DFT results

1. film of Pd(111) on corundum-type Ga₂O₃(112̄0): r²SCAN+rVV10 spacing 2.01 Å
2. film of Pt(001) on Si₂N₂O(110): r²SCAN+rVV10 spacing 1.74 Å
3. film of Ni(111) on NbN(110): r²SCAN+rVV10 spacing 2.09 Å
4. film of Ir(001) on LaGaO₃(010): r²SCAN+rVV10 spacing 1.96 Å
5. film of Cu(111) on MgO(001): r²SCAN+rVV10 spacing 2.55 Å
6. film of Fe(110) on Ca-terminated CaSnO₃(010): r²SCAN+rVV10 spacing 2.43 Å
7. film of TiAl(101) on C54-type TiSi₂(001): r²SCAN+rVV10 spacing 2.13 Å
8. Bi(0001) on ZrO2(−111) (baddeleyite structure): r²SCAN+rVV10 spacing 2.29 Å
9. TiN(001) on PbWO4(101) (scheelite structure): r²SCAN+rVV10 spacing 2.16 Å
10. film of Cu(001) on rutile-type SiO₂(110): r²SCAN+rVV10 spacing 1.88 Å
11. film of Cu(001) on rutile-type TiO₂(100): r²SCAN+rVV10 spacing 1.80 Å
12. film of W(110) on CaTiO₃(001): r²SCAN+rVV10 spacing 1.43 Å
13. Nb(110) on HfO2(210) (polar orthorhombic hafnia structure): r²SCAN+rVV10 spacing 1.49 Å
14. Pd(111) on Mo2N(001) (anti-anatase structure): r²SCAN+rVV10 spacing 2.22 Å
15. film of Cu(111) on YPO₄(100): r²SCAN+rVV10 spacing 2.02 Å
16. W(110) on ZrSiO4(100) (zircon structure): r²SCAN+rVV10 spacing 1.98 Å
17. film of CuAu(101) on Sc₂O₃(110): r²SCAN+rVV10 spacing 2.07 Å
18. film of Zn(0001) on Y₂SiO₅(1̄11): r²SCAN+rVV10 spacing 2.23 Å
19. Ta(110) on YTaO4(−111) (M′-fergusonite structure): r²SCAN+rVV10 spacing 1.46 Å
20. film of Pt(001) on SnO₂(100): r²SCAN+rVV10 spacing 1.45 Å
21. CuZn(110) on Ga2O3(100) (β-gallia structure): r²SCAN+rVV10 spacing 2.40 Å
22. film of Sn(100) on YF₃(111): r²SCAN+rVV10 spacing 2.50 Å
23. film of Sn(100) on HfSiO₄(101): r²SCAN+rVV10 spacing 2.69 Å
24. film of Ag(111) on Sr-terminated SrZrO₃(010): r²SCAN+rVV10 spacing 2.68 Å